MnInAlO$_{4}$ (Imma, no. 74), neutral oxygen self-interstitial ($\mathrm{O_{i}}$), 28-atom cell, from the pure elements by PBE (remark: not the ground state; doubtful: it includes the strain energy of another functional's geometry) -> defect formation enthalpy ΔH$_{f}$ 1.68 eV
HfSiC$_{2}$ (P3m1, no. 156), neutral vacancy on the silicon sublattice ($\mathrm{V_{Si}}$) (site 1 of 3), 36-atom cell by PBEsol (remark: doubtful: the moment doesn't fit the electron count, so bands are partly filled on this k-mesh) -> net magnetic moment of the simulation cell (spin only) 1.269 μ_B, maximum atom-resolved spin moment 0.121 μ_B
ZnAl$_{2}$ (P$\bar{3}$m1, no. 164), under -3% of biaxial strain in the (0001) plane ({111} on the underlying cubic axes) by PBE -> a 2.741 Å, unit-cell edge length c 7.172 Å
ordered Ga$_{0.5}$Al$_{0.5}$N (P$\bar{4}$m2, no. 115), (100)-oriented surface, 7.9 Å film by PBEsol -> electron affinity 3.78 eV
RuO2 (P42/mnm), (100) surface, 4.5 Å film by PBEsol -> E$_{vac}$ − E$_{F}$ 5.37 eV; vs experimental value: RuO2 (P42/mnm): work function = 5.1 eV
CuPt-ordered Ga$_{0.5}$Al$_{0.5}$As, (11$\bar{2}$0)-oriented surface, 6.1 Å film by PBE -> electron affinity 4.84 eV
In4ScAlAs6 (P3m1) by r2SCAN -> V/N 27.5 Å³ per atom
Ag$_{2}$CuIn (I$\bar{4}$m2, no. 119), (100)-oriented surface, 6.1 Å film by PBEsol (remark: doubtful) -> electronic density of states near the Fermi level (within about 0.2 eV) 0.330 states/eV per atom